1. Mn$_{24}$Al$_{5}$ (I$\bar{4}$3m, No. 217): r2SCAN meta-GGA net spin moment 0.00 Bohr magnetons per atom
2. ZnGa$_{2}$TeO$_{6}$ (C2/c, No. 15): r2SCAN meta-GGA magnitude of e²qQ/h at the Ga site 18.2 MHz, position of the highest-frequency peak in the gallium NQR spectrum 10.3 MHz, zz component of the Te electric-field-gradient tensor in its principal axis system -34.1 ×10²¹ V/m², tellurium electric field gradient (EFG) asymmetry parameter 0.43
3. SrMg$_{30}$CrO$_{32}$ (P4/mmm, No. 123): r²SCAN+U N$_{V}$ (300 K) 5.7e+20 cm^-3, splitting between the top valence band and the next same-spin band 1.42 eV
4. Cs4Sm3TmSe8 (R-3m): r²SCAN+rVV10 ab-plane effective electron mass 0.47 m₀, effective electron mass in the c direction 0.61 m₀
5. Fe5Nb(PO4)6 (P1): r²SCAN+U m*$_{DOS}$ (electrons) 6.7 m₀, effective density of states in the conduction band at 300 K 4.3e+20 cm^-3, energy offset of the next same-spin conduction band 0.00 eV, energy of the opposite-spin conduction band minimum above the CBM 0.19 eV, density of states effective mass of holes 15 m₀, N$_{V}$ (300 K) 1.5e+21 cm^-3
6. MnPt$_{12}$Ga$_{3}$ (P4/mmm, No. 123): r2SCAN meta-GGA ⟨q$_{Bader}$⟩(Mn) 1.13 e, ⟨q$_{Bader}$⟩(Pt) -0.34 e, ⟨q$_{Bader}$⟩(Ga) 1.00 e
7. C9H10N4O (P-1): r²SCAN+rVV10 m*$_{DOS}$ (electrons) 5.8 m₀, effective density of states in the conduction band at 300 K 3.5e+20 cm^-3, gap to the next-higher conduction band 0.00 eV, effective hole mass 6.4 m₀, density of states effective mass of holes 7.8 m₀, N$_{V}$ (300 K) 5.5e+20 cm^-3
8. CuPtSbS$_{2}$ (Cmc2$_{1}$, No. 36): r2SCAN meta-GGA optical reflectivity R at 450 nm 37 %, optical reflectivity R at 550 nm 40 %, optical reflectivity R at 633 nm 43 %, optical reflectivity R at 650 nm 44 %
9. NiPTe (Pmn2$_{1}$, No. 31): r2SCAN meta-GGA Fermi-level DOS including spin-orbit effects 0.54 per eV per atom
10. Sc$_{5}$TiP$_{6}$ (C2/m, No. 12): r2SCAN meta-GGA Sc 3d contribution to N(E$_{F}$) in states per eV per Sc atom 0.22, Ti 3d contribution to N(E$_{F}$) in states per eV per Ti atom 0.75, P 3p contribution to N(E$_{F}$) in states per eV per P atom 0.076
11. Sr$_{2}$Rh$_{4}$InBi$_{3}$ (P$\bar{4}$m2, No. 115): r2SCAN meta-GGA zz component of the Sr electric-field-gradient tensor in its principal axis system -0.83 ×10²¹ V/m², strontium electric field gradient (EFG) asymmetry parameter 0.62, magnitude of e²qQ/h at the Sr site 6.14 MHz, position of the highest-frequency peak in the strontium NQR spectrum 0.990 MHz, zz component of the In electric-field-gradient tensor in its principal axis system -4.07 ×10²¹ V/m², indium electric field gradient (EFG) asymmetry parameter 0.00
12. Li$_{2}$InAlF$_{6}$ (Imm2, No. 44): r2SCAN meta-GGA enthalpy of formation -3.15 eV per atom
13. CuInAl4Se8 (C2): r2SCAN meta-GGA magnitude of e²qQ/h at the In site 39.8 MHz, position of the highest-frequency peak in the indium NQR spectrum 6.56 MHz
14. FeCo$_{5}$Ga$_{2}$ (I4/mmm, No. 139): r2SCAN meta-GGA elastic stiffness constant C$_{11}$ 331 GPa, elastic stiffness constant C$_{12}$ 64.9 GPa, elastic stiffness constant C$_{13}$ 142 GPa, elastic stiffness constant C$_{33}$ 257 GPa, elastic stiffness constant C$_{44}$ 126 GPa, elastic stiffness constant C$_{66}$ 54.8 GPa
15. Sc$_{4}$AlSnN$_{2}$ (P$\bar{6}$m2, No. 187): r2SCAN meta-GGA mean atomic volume 16.5 Å³ per atom
16. BaCuIn$_{6}$ (P4/mmm, No. 123): r2SCAN meta-GGA compression modulus 48 GPa
17. NiI$_{2}$F$_{2}$ (Cmmm, No. 65): r²SCAN+U+rVV10 absorption cross section per unit volume of a small sphere in water from 400 to 700 nm 22 μm²/μm³, absorption cross section per unit volume of a small sphere in water from 700 to 1350 nm 10 μm²/μm³
18. Os$_{2}$Si$_{3}$ (Pbcn, No. 60): r²SCAN shifted to the HSE06 gap long-wavelength limit of the optical refractive index n$_{∞}$ 3.98, high-frequency relative permittivity 15.9, refractive index at 589 nm 4.74, birefringence in the long-wavelength limit 0.153, birefringence at 589 nm 0.399, photon energy hν at the 1 per micron onset of direct absorption 1.60 eV
19. Cs$_{2}$CrIF$_{6}$ (I4/mmm, No. 139): r²SCAN+U closest Cr–F contact distance 1.89 angstrom, closest I–F contact distance 2.11 angstrom, closest Cs–F contact distance 3.33 angstrom
20. WPt$_{5}$Cu$_{2}$ (I4/mmm, No. 139): r2SCAN meta-GGA enthalpy of formation -0.20 eV per atom
21. Tl$_{3}$TeS$_{3}$ (C2/m, No. 12): r²SCAN+rVV10 Fermi-level DOS including spin-orbit effects 0.08 per eV per atom
22. La2Au3SnGe4 (P-4m2): r2SCAN meta-GGA La 5d contribution to N(E$_{F}$) in states per eV per La atom 0.36, La 4f contribution to N(E$_{F}$) in states per eV per La atom 0.18, Au 5d contribution to N(E$_{F}$) in states per eV per Au atom 0.13, Sn 5s contribution to N(E$_{F}$) in states per eV per Sn atom 0.079, Sn 5p contribution to N(E$_{F}$) in states per eV per Sn atom 0.21, Ge 4s contribution to N(E$_{F}$) in states per eV per Ge atom 0.066
23. Si$_{2}$SeS$_{3}$ (Cm, No. 8): GW (G₀W₀@r²SCAN) calculated minimum direct energy gap 4.85 eV, Z$_{VBM}$ 0.78, quasiparticle weight at the conduction band minimum 0.81, calculated band gap including spin-orbit coupling 4.51 eV, calculated SOC-corrected minimum direct gap 4.85 eV
24. Mg$_{4}$IrPt$_{3}$ (P4/mmm, No. 123): r2SCAN meta-GGA mean atomic volume 15.2 Å³ per atom